PBEsol predicts that BaGa (R-3m) (-1.5% uniaxial strain along [11-20]) has a volume of 37.0 Å³ per atom.
r2SCAN-L predicts that NbAuAl (I4mm) has a volume of 16.7 Å³ per atom.